Computed values

| compound | symmetry | system | theory | result |
|---|---|---|---|---|
| monoclinic LuWO$_4$ | #13 | Re-for-W substitution (ReW), site fraction 1/4 | GGA-PBEsol | N(E) within ~0.4 eV of E$_F$ 0.323 states/eV per atom; DOS spin polarization near E$_F$ -20.19 %; total spin moment m$_s$ of the cell 1 Bohr magnetons |
| orthorhombic Nb$_8$Pd | #69 | - | r²SCAN | theoretical E$_g$ 0.0 eV |